clean TiSi$_{2}$(001) with the C54 structure, reaction butanal → C4H7O* + H* (by C-H scission), surface cell area 1.57 nm²
functional: rev-vdW-DF2//r2SCAN+rVV10
remark: not checked against measurements; other bonds change too; the slab has a lower form
reaction energy from the separated reactants to the adsorbed products, with the surface annealed: -1.98 eV

glassy Zn$_{2}$SiO$_{4}$, reaction Zn-O + H2O → Zn-OH + H-O of one molecule with one Zn-O bond, 3-bond average, typical sites
functional: r2SCAN on r2SCAN+rVV10 geometries
remark: the same calculation in r2SCAN+rVV10 missed its lab check on reaction energies; a learned potential made the glass; the search is unsure in glasses with a metal; many such bonds gave no path; at some sites the attacked bond doesn't fully break; at some sites it includes a lasting rearrangement of the glass
ΔE$_{rxn}$ (vs. free molecule + empty glass, negative = favourable): 0.53 eV

BH$_{2}$OC(CF$_{3}$)(CHC(CF$_{3}$)(O))* → hfac* + BH$_{2}$* on Ru(0001), hfac: hexafluoroacetylacetonate
functional: optB88-vdW//rev-vdW-DF2
remark: not checked against measurements
reaction energy for separately adsorbed reactants and products: 0.36 eV

reaction Mo(CH2CHCH2)Cp(CO)* → Mo(CH2CHCH2)(Cp)* + CO* on Mo(321)
functional: rev-vdW-DF2
remark: this method puts whole depositions too far uphill
reaction energy for separately adsorbed reactants and products: -0.16 eV

borophosphosilicate glass with three B and two P to 14 Si (modelled as Si28B6P4O75), reaction B-O + H2O → B-OH + H-O of one molecule with one B-O bond, lowest found in a search over such bonds
functional: r2SCAN on r2SCAN+rVV10 geometries
remark: the same calculation in r2SCAN+rVV10 missed its lab check on reaction energies; the glass is a bond-switching model
ΔE$_{rxn}$ (vs. free molecule + empty glass, negative = favourable): -0.73 eV

reaction (MeCp)* → cyclo[C(CH2)CHCHCHCH]* + H* on Rh(111)
functional: rev-vdW-DF2
remark: not checked against measurements
reaction energy for separately adsorbed reactants and products: -0.42 eV

surface reaction NHN_ads → N$_{2}$_ads + H_ads on TiN(100), N/Ti termination
functional: r2SCAN+rVV10//rev-vdW-DF2
remark: not checked against measurements
reaction energy for separately adsorbed reactants and products: -0.47 eV

amorphous SiO$_{2}$ film surface with an areal OH density of 4.1/nm², reaction O-H* + Ti(NMe2)4 → O-Ti(NMe2)3* + HNMe2 (Ti(NMe2)4 = tetrakis(dimethylamido)titanium), surface cell area 1.45 nm²
functional: ωB97M-V//r2SCAN+rVV10
remark: not checked against measurements; one patch of a glass that a learned potential made; the slab has a lower form
ΔE$_{rxn}$ (separated reactants → adsorbed products): -1.52 eV
ΔE$_{r}$ for non-interacting reactants going to non-interacting products: -1.43 eV
reaction energy for desorption of the gaseous product: 0.09 eV

reaction Al(EtCp)(CH3)2* → Al(EtCp)(CH3)* + CH3* on Al/Ir-terminated IrAl(110)
functional: RPBE//rev-vdW-DF2
remark: this method puts whole depositions too far uphill
reaction energy for separately adsorbed reactants and products: -0.48 eV

hydroxylated m-HfO$_{2}$(-111) (2.3 terminal OH nm⁻², 2.3 bridging OH nm⁻²), reaction O-H* + O-Hf(MeCp)2(OMe)* → (O)2Hf(MeCp)2* + MeOH (later ligand exchange; following O-H* + Hf(MeCp)2Me(OMe) → O-Hf(MeCp)2(OMe)* + CH4; the grafted Hf is bonded to one O of the surface), 1.31 nm² supercell
functional: ωB97M-V//r2SCAN+rVV10
remark: not checked against measurements
reaction energy to the separated products at the best site found: 1.75 eV

the reaction MoO(NH)Cl2* + H* → MoO(NH)Cl* + HCl* on Mo/N-terminated β-Mo2N(001)
functional: RPBE//rev-vdW-DF2
remark: this method puts whole depositions too far uphill
reaction energy for separately adsorbed reactants and products: 2.07 eV

surface reaction Al(CH$_{3}$)$_{2}$Cl_ads → Al(CH$_{3}$)$_{2}$_ads + Cl_ads on Al$_{3}$Sc(111), Al/Sc termination
functional: optB88-vdW//rev-vdW-DF2
remark: this method puts whole depositions too far uphill
reaction energy for separately adsorbed reactants and products: -0.12 eV

the reaction RuH2(PF3)4* + H* → RuH(PF3)4* + H2* on Ru/Si-terminated CsCl-type RuSi(110)
functional: optB88-vdW//rev-vdW-DF2
remark: this method puts whole depositions too far uphill
reaction energy for separately adsorbed reactants and products: -0.03 eV

dissociation of Al(acac)Cl2* into AlCl2* and acac* on Al/Co-terminated CoAl(110), acac: acetylacetonate
functional: rev-vdW-DF2
remark: this method puts whole depositions too far uphill
reaction energy for separately adsorbed reactants and products: 0.67 eV

dissociation of CH2C(CH)N* into CH2C(C)N* and H* on Si-terminated hexagonal MoSi2(10-11)
functional: optB88-vdW//rev-vdW-DF2
remark: not checked against measurements
reaction energy for separately adsorbed reactants and products: 0.28 eV

surface reaction CHNH$_{2}$_ads → CNH$_{2}$_ads + H_ads on CoSi(100), Co/Si termination
functional: optB88-vdW//rev-vdW-DF2
remark: not checked against measurements
reaction energy for separately adsorbed reactants and products: 0.65 eV